Mn2ZrGe2 [I4/mmm], (100) surface plane, thickness t = 5.6 Å / DFT (LDA) / work function: 4.33 eV
Sc2RuIr [Fm-3m], (110) surface plane, thickness t = 9.0 Å / DFT (r2SCAN) / work function: 4.16 eV
NbIr3 [P63/mmc], (0001) surface plane, thickness t = 8.9 Å / DFT (PBEsol) / work function: 5.41 eV
RuTlOCl4, Se substituting for Cl in a sheet, 1 in 16 / DFT (PBEsol) (remark: doubtful) / work function: 6.35 eV